DFT results

| Compound | Space group | Theory | Remark | Result |
|---|---|---|---|---|
| Sc-Ti-Ag compound ScTi₃Ag₄ | I4mm, No. 107 | rev-vdW-DF2 | - | density of states within about 0.2 eV of the Fermi level 0.683 states/eV per atom |
| Mo-Ag compound MoAg₃ | Pmmm, No. 47 | SG4 | doubtful | mean Fermi velocity 3.505 10⁵ m/s |